- C11H15AuCl2N2O2 (P1): GW (G0W0@r2SCAN) calculated Eg (direct) 4.052 eV